crystal; space group; method; result; experiment
trigonal PdRuF6; P-31c; r2SCAN; "in-plane electron effective mass m*_ab 9.1 m0; electron effective mass along c 5.6 m0"; -
orthorhombic Cr2SiO6; Pnnm; r²SCAN+U; ΔH_f -2.3 eV/atom; -
tetragonal Sr3FeSbO7; I4mm; HSE06; "calculated E_g^dir 3.15 eV; calculated fundamental gap including spin–orbit effects 2.50 eV"; -
orthorhombic bismuth selenide; Pnma; r²SCAN+rVV10; "electron effective mass m* (in-plane) 0.39 m0; electron effective mass m_n* (density of states) 0.98 m0; effective DOS N_c (T = 300 K) 2.4e+19 cm⁻³; energy difference between the first and second conduction bands 0.04 eV; effective mass of holes 1.0 m0; effective mass of holes within the layers 0.76 m0"; Bi2Se3 (R-3m): hole mass 0.125 m_e
TlScVCl6; P-31c; r²SCAN+SOC; "orbital moment μ_L of V for spins parallel to the c axis -0.026 Bohr magnetons; V orbital moment for magnetization along [1 −1 0] -0.026 Bohr magnetons"; -
monoclinic MgV6O15; Cm; r²SCAN+U; bulk modulus K 76 GPa; -
tetragonal ordered Ga0.2Al0.8; I4/mmm; r2SCAN; "⟨V_Bader⟩(Ga) 19.1 Å³; ⟨V_Bader⟩(Al) 15.4 Å³"; -
tetragonal CaRhGa3; I4mm; r2SCAN; "Rh 4d orbital occupancy per atom 8.5; rhodium 4d band centre (filled states only, Fermi level at zero) -2.49 eV; Ga 4s orbital occupancy per atom 1.2; gallium 4s band centre (filled states only, Fermi level at zero) -6.41 eV; Ga 4p orbital occupancy per atom 2.2; gallium 4p band centre (filled states only, Fermi level at zero) -3.16 eV"; -